PbSnSTe (R3m), +1.2% biaxial strain in the (0001) plane by PET-OMat-S (machine-learned potential) -> E_strain 1.431 meV/atom, average in-plane stress (σxx + σyy)/2 (tensile > 0) 0.675 GPa
Dion–Jacobson rubidium lanthanum tantalate, +3% (110) biaxial strain by DFT-PBEsol -> E_strain 11.48 meV/atom, average in-plane stress (σxx + σyy)/2 (tensile > 0) 4.063 GPa